Simulation summary

formula & case & functional & remark & result \\
\hline
clean Ir(111) surface & reaction Ru(tmm)(CO)3 → Ru(tmm)(CO)2* + CO* (Ru(tmm)(CO)3 = tricarbonyl(trimethylenemethane)ruthenium), surface cell area 1.02 nm² & RPBE//r2SCAN+rVV10 & not checked against measurements & annealed-surface reaction energy, separated reactants to adsorbed products -1.67 eV \\
surface step CH$_{2}$C(C)CH$_{2}$* + O* → CH$_{2}$C(C)CH* + OH* on the (0001) face of ruthenium & - & optB88-vdW//rev-vdW-DF2 & not checked against measurements & ΔE$_{rxn}$ (species adsorbed separately) 0.91 eV \\
Cu2O(100) with 5.6 bridging OH per nm² (a model of copper's native oxide) & reaction C6H11* + H2O → C6H12O + H* at a full inhibitor layer of 3-hexyne (bound by hexyne + H* → C6H11*; 2.8 per nm²), 1.43 nm² cell & rev-vdW-DF2//r2SCAN+rVV10 & r2SCAN+rVV10 missed its lab check on layers' densities and losses & reaction energy from the separated reactants to the adsorbed products -0.59 eV; reaction energy between isolated reactants and isolated products 1.32 eV; annealed-surface reaction energy, separated reactants to separated products 0.37 eV; by-product desorption energy 1.91 eV \\
a-C:H with 36 at.% H (modeled as C$_{96}$H$_{54}$) & reaction C=C + H2O → C(OH)-CH of one molecule with one C=C bond, at one 1.34 Å bond picked as typical, with the attacked C bonded to 1 H and 2 C, and the double bond's other C to 3 C at angles of 117° and 126° to the bond & rev-vdW-DF2 on r2SCAN+rVV10 geometries & the same calculation in r2SCAN+rVV10 missed its lab check on reaction energies; the glass is a bond-switching model & ΔE$_{rxn}$ (vs. free molecule + empty glass, negative = favourable) 0.96 eV \\
amorphous SiO$_{2}$ with 4.1 OH per 100 Å² of surface & reaction [C2H3O2]* + HfCl4 → Cl* + [C2H3O2]HfCl3 at a full inhibitor layer of acetic acid (bound by AcOH + OH* → C2H3O2* + H2O; 3.4 per nm²), surface cell area 1.45 nm² & optB88-vdW//r2SCAN+rVV10 & not checked against measurements; one patch of a glass that a learned potential made; the separated products may be too high; the slab has a lower form & reaction energy between isolated reactants and isolated products 0.15 eV \\
dissociation of adsorbed SiHF$_{3}$ into SiF$_{3}$* and H* on Si-terminated t-WSi$_{2}$(112) (tetragonal) & - & RPBE//rev-vdW-DF2 & not checked against measurements & ΔE$_{rxn}$ (species adsorbed separately) -1.07 eV \\
Al(CH$_{3}$)F dissociation into AlF and CH$_{3}$ on the Al-terminated (110) surface of γ-TiAl & - & optB88-vdW//rev-vdW-DF2 & this method puts whole depositions too far uphill & ΔE$_{rxn}$ (species adsorbed separately) 0.58 eV \\
clean Mo(110) surface & reaction HfCp(NMe2)3 → Hf(NMe2)3* + C5H5* (HfCp(NMe2)3 = (cyclopentadienyl)tris(dimethylamido)hafnium), surface cell area 1.12 nm² & RPBE//r2SCAN+rVV10 & not checked against measurements & reaction energy from the separated reactants to the adsorbed products -0.22 eV \\
MoNI(a) + H(a) → MoN(a) + HI(a) step on a β-Mo$_{2}$N(001) slab with both Mo and N in the terminating layer & - & optB88-vdW//rev-vdW-DF2 & this method puts whole depositions too far uphill & ΔE$_{rxn}$ (species adsorbed separately) 2.43 eV \\
dissociation of adsorbed AlH$_{2}$I into adsorbed AlHI and H on the Al/Ni-terminated NiAl(110) surface & - & optB88-vdW//rev-vdW-DF2 & this method puts whole depositions too far uphill & ΔE$_{rxn}$ (species adsorbed separately) -0.14 eV \\
amorphous TiO$_{2}$ with 4.1 OH per 100 Å² of surface & reaction O-H* + HfCl4 → O-HfCl3* + HCl, surface cell area 1.46 nm² & optB88-vdW//r2SCAN+rVV10 & not checked against measurements; one patch of a glass that a learned potential made & reaction energy from the separated reactants to the adsorbed products -1.60 eV; reaction energy between isolated reactants and isolated products -1.07 eV; by-product desorption energy 0.53 eV \\
clean W(110) surface & reaction Hf(MeCp)2Me(OMe) → Hf(MeCp)2(OMe)* + Me* (Hf(MeCp)2Me(OMe) = methoxo(methyl)bis(methylcyclopentadienyl)hafnium) at a full inhibitor layer of trimethoxy(propyl)silane (bound by Si(nPr)(OMe)3 → SiC5H13O2* + CH2O* + ½ H2; 2.0 per nm²), surface cell area 1.48 nm² & optB88-vdW//r2SCAN+rVV10 & not checked against measurements; a product has no bond to the surface, and might desorb; the inhibitors move aside, over an unknown barrier & reaction energy from the separated reactants to the adsorbed products -0.38 eV \\
non-crystalline Si$_{3}$N$_{4}$ & reaction Si-N + HCl → Si-Cl + H-N of one molecule with one Si-N bond, for one representative 1.8 Å Si–N bond, attacked Si coordinated by 4 N, leaving N by 3 Si, at 100° and 135° to the breaking bond & PBE0-D3(BJ) on r2SCAN+rVV10 geometries & the same calculation in r2SCAN+rVV10 missed its lab check on reaction energies; a learned potential made the glass; other bonds change too; the molecule splits at another bond first & ΔE$_{rxn}$ (vs. free molecule + empty glass, negative = favourable) 0.83 eV \\
SiBr$_{2}$CH$_{3}$* dissociation to CH$_{3}$* and SiBr$_{2}$* on the silicon-terminated (021) surface of C49-phase TiSi$_{2}$ (a < c < b setting) & - & r2SCAN+rVV10//rev-vdW-DF2 & not checked against measurements & ΔE$_{rxn}$ (species adsorbed separately) -0.36 eV \\
otherwise clean silicon(001)-2×1 with one carbon atom in the nearest like top site not bonded to the site & reaction Cl* + H* → HCl(g) (recombinative desorption) at neighbouring atoms of two dimers in one row (Si-Cl and Si-H), 2.36 nm² supercell & rev-vdW-DF2//r2SCAN+rVV10 & not checked against measurements; a state with two lone dangling bonds may have a lower, spin-polarized form & reaction energy to the separated products 2.38 eV \\
CuI* → Cu* + I* on Cu(111) & - & r2SCAN+rVV10//rev-vdW-DF2 & this method puts whole depositions too far uphill & ΔE$_{rxn}$ (species adsorbed separately) 0.05 eV \\
clean Si(100)-p(2×2) with buckled dimers & reaction MoO2Cl2 → MoO2Cl* + Cl* (dissociative adsorption), 1.18 nm² supercell & RPBE//r2SCAN+rVV10 & not checked against measurements & ΔE$_{rxn}$ from the separated reactants to the product -2.14 eV \\
surface reaction CHCHCCHCHC_ads → CCHCHCCHC_ads + H_ads on single-crystal Co(0001) & - & RPBE//rev-vdW-DF2 & not checked against measurements & ΔE$_{rxn}$ (species adsorbed separately) 0.08 eV \\
the reaction Si3H8* + Cl* → SiH3SiH2SiH2* + HCl* on Si-terminated NiSi2(111) & - & r2SCAN+rVV10//rev-vdW-DF2 & not checked against measurements & ΔE$_{rxn}$ (species adsorbed separately) 0.68 eV \\
*Al(CH$_{3}$CH(CH$_{2}$)CH$_{3}$)3Br + *ScBr$_{2}$ → *Al(CH$_{3}$CH(CH$_{2}$)CH$_{3}$)2Br + *Sc(CH$_{3}$CH(CH$_{2}$)CH$_{3}$)Br$_{2}$ over Al$_{3}$Sc(111) (Al/Sc-terminated) & - & optB88-vdW//rev-vdW-DF2 & this method puts whole depositions too far uphill & ΔE$_{rxn}$ (species adsorbed separately) -0.73 eV \\
breakdown of Co(PF$_{2}$)(PF$_{3}$) already adsorbed on Al/Co-terminated CoAl(110) into Co(PF$_{3}$)* and PF$_{2}$* & - & rev-vdW-DF2 & this method puts whole depositions too far uphill & ΔE$_{rxn}$ (species adsorbed separately) -0.02 eV \\
amorphous HfO2 with 6.7 OH per nm² & reaction [C4H9O3P]H* + HfCp(NMe2)3 → [C4H9O3P]Hf(C5H5)(NMe2)2* + HNMe2 (HfCp(NMe2)3 = (cyclopentadienyl)tris(dimethylamido)hafnium) at a full inhibitor layer of butylphosphonic acid (bound by BuPO3H2 + OH* → PC4H10O3* + H2O; 3.3 per nm²), less one molecule per cell,, 1.19 nm² cell & ωB97M-V//r2SCAN+rVV10 & not checked against measurements; one patch of a glass that a learned potential made & reaction energy from the separated reactants to the adsorbed products -1.66 eV; reaction energy between isolated reactants and isolated products -1.39 eV \\
H loss from CH$_{2}$* to give CH* and H* on the N-terminated (10$\bar{1}$1) facet of epsilon-TaN & - & optB88-vdW//rev-vdW-DF2 & not checked against measurements & ΔE$_{rxn}$ (species adsorbed separately) -0.77 eV \\
carbon-doped oxide (SiCOH) with two CH3 for every three Si (amorphous Si$_{27}$C$_{18}$O$_{45}$H$_{54}$ model) & reaction Si-O + H2O → Si-OH + H-O of one molecule with one Si-O bond, at one 1.64 Å bond in a bridge with Si–O–Si angle 140°, chosen for an energetically low product, nearest neighbours 3 O and 1 C for the attacked Si and 2 Si for the leaving O & r2SCAN+rVV10 & this method missed its lab check on reaction energies; the glass is a bond-switching model & ΔE$_{rxn}$ (vs. free molecule + empty glass, negative = favourable) -0.49 eV \\